First-principles data

[BEEF-vdW on rescaled rev-vdW-DF2 geometries] Zn in place of one W atom 4.6 Å below the W(100) surface (remark: the same calculation in rev-vdW-DF2 missed its lab check on pure metals): Zn-for-W substitution energy vs. solid zinc and tungsten = 1.49 eV